We ran HSE06-D3(BJ)//r2SCAN+rVV10 on the etch step *Zn + *OH + HI(g) → *Zn-I + H2O(g) (HI turning OH into H2O, with its I going to Zn) on amorphous InGaZnO4 with 6.9 OH per nm² (1.16 nm² cell) (remark: not checked against measurements; one patch of a glass that a learned potential made; the surface is metastable, as it has a lower form) and found that its E_ads before reaction (negative = bound) is -0.54 eV, its energy of reaction between the separated reactants and the separated products is -1.25 eV, its reaction energy with products still adsorbed, relative to the separated reactants is -1.39 eV and its energy of the desorbed gaseous product relative to its adsorbed state is 0.15 eV.
When H_i in a-Ga-Zn-O (Ga:Zn = 1:5) (independent structural model 6 with 150 atoms) is calculated with r2SCAN + transition-state theory (remark: a learned potential made the glass; the activation energy is too high, to judge by measurements), the activation energy of the defect's diffusivity at charge +1, 100 to 400 °C is 1.30 eV and the log10 D0 (cm²/s), q = +1, 100–400 °C is -1.7.
We ran r2SCAN+rVV10 on the reaction Si-C + NH3 → Si-NH2 + H-C of one molecule with one Si-C bond in amorphous SiOC (9 at.% C, no H, modeled as Si₄₂C₁₀O₆₄) (at one 1.94 Å bond picked for a low transition state, with the attacked Si bonded to 3 O and 1 C, and the leaving C to 4 Si at angles of 106°, 110° and 114° to the bond, at the transition state) (remark: the glass is a bond-switching model) and found that its wavenumber of the imaginary mode with the remaining glass immobilised is 321 cm-1, its Si···C separation of the attacked centre and the leaving atom is 3.25 Å, its separation between the Si under attack and the incoming molecule's N is 1.78 Å, its internuclear distance r from the transferred H to the N of the attacking molecule is 1.17 Å and its C···H distance (leaving atom to transferred atom) is 1.58 Å.
When SiI₂* on Mo(111) is calculated with detailed balance with unit sticking on rev-vdW-DF2 (remark: this method missed its lab check on binding energies), the log10(kd/s⁻¹) for desorption at 200 °C is -25.4, the log10(kd/s⁻¹) for desorption at 300 °C is -18.1 and the log10(kd/s⁻¹) for desorption at 400 °C is -12.9.
We ran harmonic transition-state theory on RPBE//rev-vdW-DF2 on W(CO)₄* → W(CO)₃* + CO* on Si-terminated tetragonal WSi₂(112) (remark: no saddle, as the path falls straight to the products) and found that its log10(kf/s⁻¹) at 200 °C is 12.5, its log10(kf/s⁻¹) at 300 °C is 12.7, its log10(kf/s⁻¹) at 400 °C is 12.8 and its log10 of the backward rate constant in site⁻¹ s⁻¹ at 300 °C and unit coverages is 7.8.
We ran HSE on Cu on Ga's site in wurtzite GaN [P63mc] (charge +1, spin 3/2, about C3v symmetry) and found that its summed spin population Σρ(Cu) is 0.85 electrons, its summed spin population Σρ(Ga) is -0.01 electrons and its summed spin population Σρ(N) is 2.16 electrons.
We ran HSE on a B interstitial defect (Bᵢ) in CuAu-I ordered GaInAs₂ [P-4m2, #115] (ordered phase of the alloy, lowest-energy point on the hopping path) (remark: not checked against measurements) and found that its relaxation volume in charge state +1 with the Fermi level at the valence band maximum is 19.3 Å3 and its charge-state +1 relaxation volume, Fermi level pinned to the conduction band edge is 36.0 Å3.
We ran r2SCAN + T-matrix and Boltzmann transport on Mo on the Ga site (Mo_{Ga}) in GaAs (q = -1, n_def = 1 × 10²⁰ cm⁻³, no scattering by free carriers) (remark: this method missed its lab check on dopants that give free carriers; the defect's scattering is probably a little low; the change in the bonds probably reaches beyond the atoms calculated) and found that its average phonon-defect relaxation rate 1/τ at 0.5 THz, force-constant change only is 0.010 ns⁻¹, its average phonon-defect relaxation rate 1/τ at 1 THz, force-constant change only is 0.15 ns⁻¹, its average phonon-defect relaxation rate 1/τ at 1.5 THz, force-constant change only is 1.0 ns⁻¹, its average phonon-defect relaxation rate 1/τ at 2 THz, force-constant change only is 10 ns⁻¹, its average phonon-defect relaxation rate 1/τ at 3 THz, force-constant change only is 14 ns⁻¹ and its average phonon-defect relaxation rate 1/τ at 4 THz, force-constant change only is 3.8 ns⁻¹.
When CHCH₂OH(ads) → CCH₂OH(ads) + H(ads) on the Ir(111) surface is calculated with rev-vdW-DF2, the carbon-hydrogen distance in the activated complex (bond being broken) is 1.23 Å, the imaginary frequency of the transition state (magnitude, rigid slab) is 66 cm-1, the q_Bader(ads) at the TS is -0.21 e and the zero-point vibrational energy correction to the forward reaction barrier is -0.08 eV.
When the gas-phase reaction MnCp(CO)2(PEt3) → MnCp(CO)2 + PEt3 is calculated with a collision-limit estimate on CCSD(T)//PBE0-D3(BJ) (remark: not checked against measurements; a ground state's spin is unsure), the log₁₀ of the upper-bound high-pressure-limit rate coefficient in s⁻¹ at 200 °C is -5.7, the log₁₀ of the upper-bound high-pressure-limit rate coefficient in s⁻¹ at 300 °C is -0.9 and the log₁₀ of the upper-bound high-pressure-limit rate coefficient in s⁻¹ at 400 °C is 2.4.
We ran r2SCAN ΔSCF on r2SCAN+rVV10 geometries on a Cl atom (in Cl3MoO; bonded to Mo) of reacted MoOCl4 (split into Cl3MoO (on Ni and Si) and Cl (on Si)) on clean NiSi(010) surface (indexed in Pnma with b as the shortest axis) (surface concentration Γ = 0.89 nm⁻²) (remark: its lab check passed, but had no case like this; the thin slab distorts; the surface is metastable, as it has a lower form; other products may be lower) and found that its Cl 2p3/2 binding energy (referenced to the Fermi level, calibrated to one measured line) is 197.97 eV.
We ran r2SCAN-D4//ωB97X-D3(BJ) on the gas-phase dissociation RuHF3 → RuHF2 + F (remark: not checked against measurements; a ground state's spin is unsure) and found that its bond dissociation energy at 0 K is 3.30 eV.